Within HSE06 ΔSCF on r2SCAN geometries, the nearest metal to an H on metal at an O vacancy holding one H (charge -1; with two electrons trapped on metals) in amorphous In-Ga mixed oxide with a molar In-to-Ga ratio of 1:5 (remark: not checked against measurements; a learned potential made the glass; some sites may ionize in a larger cell; some sites include a lasting rearrangement of the glass; most sites are probably less stable than at charge +1) is found to have an intersite spread in the chemical shift of the Ga 2p photoelectron binding energy (1σ, restricted to the 22 sites where that atom is Ga) of 0.38 eV.
gallium antimonide (GaSb) [F-43m, No. 216] (tensile axis ∥ [100], all other σ_ij = 0) was studied in r2SCAN, where its bond distance r_Ga–Sb (bond with the largest elongation, ε_tensile = 0%) equals 2.657 Å, its bond distance r_Ga–Sb (bond with the largest elongation, ε_tensile = 1%) equals 2.660 Å, its bond distance r_Ga–Sb (bond with the largest elongation, ε_tensile = 2.5%) equals 2.666 Å, its bond distance r_Ga–Sb (bond with the largest elongation, ε_tensile = 5%) equals 2.678 Å, its bond distance r_Ga–Sb (bond with the largest elongation, ε_tensile = 7.5%) equals 2.692 Å and its bond distance r_Ga–Sb (bond with the largest elongation, ε_tensile = 10%) equals 2.708 Å.